Calculated properties

BaLaNi2Sb2 [P-3m1] by r²SCAN+rVV10 -> unsigned quadrupole coupling constant (QCC) of La 14.7 MHz, maximum lanthanum nuclear quadrupole resonance (NQR) frequency 3.14 MHz, principal component of the electric field gradient at the nickel site 1.86 ×10²¹ V/m², asymmetry parameter η of the Ni EFG tensor 0.00, unsigned quadrupole coupling constant (QCC) of Ni 7.30 MHz, maximum nickel nuclear quadrupole resonance (NQR) frequency 3.65 MHz
Rh$_{4}$ZrHf$_{2}$Si$_{4}$ [Immm, no. 71] by DFT-r2SCAN -> unsigned quadrupole coupling constant (QCC) of Zr 19.6 MHz, maximum zirconium nuclear quadrupole resonance (NQR) frequency 5.52 MHz, principal component of the electric field gradient at the rhodium site -4.82 ×10²¹ V/m², asymmetry parameter η of the Rh EFG tensor 0.65